Simulation summary

Within optB86b-vdW, a (111) film of Pb3Th (about 11 Å thick, with Bi for the outermost Pb) is found to have a work function of 4.10 eV.
Within hybrid DFT (HSE06), a Cu2Sc3(101) slab (P4/mmm, No. 123) (12.6 Å film) is found to have a computed band gap of 0.00 eV.
Cd4S3Te (Cm, No. 8) was studied in DFT (PBEsol), where its volume equals 27.0 Å³ per atom.
Within DFT (LDA), a substitutional Cd impurity at the Cu site in SnZnCu2Se2Te2 (Fmm2, No. 42) (1 in 8) is found to have a density of states within about 0.4 eV of the Fermi level of 0.213 states/eV per atom.
Within DFT (r2SCAN), AgPtMg2Ba (Fmm2, No. 42) is found to have a density of states within about 0.4 eV of the Fermi level of 0.429 states/eV per atom.
Within hybrid DFT (HSE06), the (100) surface of Ni3Sb (I4/mmm) (7.3 Å film) is found to have a computed band gap of 0.00 eV.
Within mBEEF, a (0001) film of AlFe2 (about 10 Å thick ({111} on the underlying cubic axes), with Co for the outermost Fe) is found to have a work function of 4.21 eV.
A substitutional Mn impurity at the Sb site (site 2 of 2) in GeSb2Te4 (R3m, No. 160) (1 in 8) was studied in hybrid DFT (HSE06) (remark: doubtful: the moment doesn't fit the electron count, so bands are partly filled on this k-mesh), where its computed widest gap near the Fermi level equals 0.452 eV, its computed gap between filled and empty levels equals 0.000 eV, its net spin moment of the cell equals 4.5 μB and its largest spin moment on one atom equals 4.453 μB.
The neutral As vacancy in half-Heusler IrZrAs (48-atom cell, from the pure elements) was studied in DFT (r2SCAN), where its defect formation energy equals 5.00 eV.
The (010) surface of K2ThAu2Te4 (C2/m) (9.1 Å film) was studied in PET-OMat-S (machine-learned potential), where its surface energy equals 0.41 J/m².
A substitutional Ni impurity at the Fe site in AlFe2B2 MAB phase (1 in 10) was studied in PBEsol+SOC, where its density of states within about 0.4 eV of the Fermi level equals 0.483 states/eV per atom, its net spin moment of the cell equals 9.793 μB, its largest spin moment on one atom equals 1.255 μB and its largest orbital moment on one atom, in size equals 0.007 μB.
Within DFT (r2SCAN), a HgSe(100) slab (Pmmn, No. 59) (4.3 Å film) (remark: doubtful: it includes the strain energy of another functional's geometry) is found to have a surface energy of 0.14 J/m².